First-principles data

SrY2O4 [Pnma], (302) surface
functional: r2SCAN+rVV10
E$_{surf}$: 1.4 J m-2